When a N<sub>i</sub><sup>0</sup> center in HfTa<sub>3</sub>Nb<sub>2</sub>N<sub>6</sub> (hafnium tantalum niobium nitride) (#156) (calculated in a cell of 48 atoms) is calculated with DFT-r2SCAN, the maximum atomic displacement in the host lattice is 0.646 Å. When intermetallic ZrAuGa (#62) is calculated with N12, the density of states within about 0.4 eV of the Fermi energy is 0.430 states/eV per atom. We ran MACE-MPA-0 (machine-learned potential) on a (10-10)-oriented surface of intermetallic Ti<sub>3</sub>Ru<sub>2</sub>Sn<sub>3</sub> (#189) (thickness t = 12.6 Å) and found that its surface energy is 1.61 J/m2. We ran SevenNet-0+D3(BJ) (machine-learned potential) on SnHgSe<sub>2</sub> (tin mercury selenide) (#160) and found that its formation enthalpy is -0.20 eV per atom.